Computed values

Formula	Symmetry	Case	Theory	Remark	Result
monoclinic Cu2SiS3	-	Cr_Cu defect (site 1 of 2), 8.33% Cr substitution	LDA	-	total spin magnetic moment of the cell 5 μB; highest spin moment of any atom 4.409 μB
Zn3GeSb4	I-42m, no. 121	neutral Vac_Zn defect (site 2 of 2), pure-element reservoirs, 32-atom supercell	HSE06	doubtful: it includes the strain energy of another functional's geometry	defect formation enthalpy ΔH_f 1.25 eV